Computed values

Calculations on Cu2V4CN [No. 164] with PBEsol+DMFT yield a maximum long-time d-shell magnetic moment in the paramagnetic phase of 0.218 Bohr magnetons, a largest instantaneous d-shell magnetic moment of 1.844 Bohr magnetons and a mass enhancement m*/m of 1.246.